Computed values

r²SCAN+rVV10 run on Si(100)-(2×1), with one H on each dimer atom, etch step (*Si)2(*SiH)SiH + HCl(g) → (*Si)(*SiH)SiHCl + *SiH (HCl breaking the Si-Si back bond; biaxially strained by +2%), 1.23 nm² cell (remark: its k-points omit Γ, so the gap may be too wide) finished: pre-reaction highest occupied energy level of the slab with respect to vacuum = -5.44 eV, vacuum-aligned LUMO level of the starting slab = -3.79 eV
r²SCAN+rVV10 run on amorphous SiO2 surface with 1.4 free OH/nm², etch step (*O)3Si(OH) + HF(g) → (*O)3SiF + H2O(g) (HF replacing OH), at the Si that starts bonded to O at 1.62, O at 1.63, O at 1.65 and O at 1.66 Å, whose 1.62 Å bond breaks, 1.45 nm² cell (remark: one patch of a glass that a learned potential made; one site of one small amorphous model; the surface is metastable, as it has a lower form) finished: pre-reaction highest occupied energy level of the slab with respect to vacuum = -8.00 eV, vacuum-aligned LUMO level of the starting slab = -2.21 eV, difference in outward supercell dipole between the transition state and the starting surface (TS minus surface) = -0.03 e Å